Computed values

Calculations on In4AlSb3P2 [#8] with LDA yield an E_mix (ref. In4AlSb5 and In4AlP5, both Imm2) of 30.89 meV atom⁻¹.